Computed values

Cu (space group Fm-3m), free-standing wire, 1.35 nm across and running along [100],, longitudinal transport at 300 K, 45 atoms per period by RPBE on rescaled r²SCAN geometries (remark: not checked against measurements) → ballistic quantum conductance at ΔE<sub>F</sub> = -0.2 eV 17.0 G₀, ballistic quantum conductance at ΔE<sub>F</sub> = -0.1 eV 18.2 G₀, ballistic quantum conductance at ΔE<sub>F</sub> = +0.1 eV 18.9 G₀, ballistic quantum conductance at ΔE<sub>F</sub> = +0.2 eV 15.2 G₀
bare C54-TiSi2(001), C atom (bonded to 2 H, C and Zn, and to Ti of the surface; one of 2 alike) of intact adsorbed ZnEt2, coverage 0.64 per nm² by r²SCAN+rVV10 (remark: the thin slab distorts; the surface is metastable, as it has a lower form) → shortest C–H bond length 1.10 Å, longest C–H bond 1.12 Å, d(C–C) 1.53 Å, interatomic distance between bonded C and Zn atoms 2.04 Å, adsorbate–substrate bond distance d(C–Ti) 2.57 Å, vertical position with respect to the top non-H surface atom prior to adsorption 2.6 Å
amorphous InGaZnO_x (In/Ga/Zn molar ratio 1/1/4), O atom (bonded to 1 In and 3 Zn; 3.79 Å from the defect) at interstitial H (charge -1; as H on metal; nearest metals Ga at 1.5 Å, Ga at 2.3 Å, Zn at 2.5 Å, Zn at 3.0 Å and Ga at 3.1 Å) by r2SCAN (remark: not checked against measurements; a learned potential made the glass; usually not the lowest form at this charge; without the cell's charged background, about 0.2 eV higher per unit of positive charge; with the core hole its sign may differ) → O 1s binding energy shift in the initial-state approximation, relative to the O mean in the pristine film -0.56 eV, initial-state O 1s core-level binding energy shift relative to the same atom in the defect-free structure -0.40 eV
aqueous Al-N scission with HBr as the etching species (Al(OH)<sub>2</sub>(H<sub>2</sub>O)-NHAl(OH)<sub>2</sub>(H<sub>2</sub>O) cluster for AlN), 3 extra explicit H2O, [etchant] = 1 M (pre-associated), not the lowest path found, metal first coordinates the incoming group by PBE0-D3(BJ)/SMD//B3LYP-D4 (remark: this method missed its lab check; the metal has fewer neighbors than in many solids, so may react far more easily than its film; the metal may hold too few waters; ωB97M-V's barriers on metals are below measured ones; forms with a further bridge, which can be much lower, were left out) → Gibbs free energy of activation ΔG‡ at 25 °C for the greatest climb from the reactants or any previously reached minimum 74.1 kJ mol⁻¹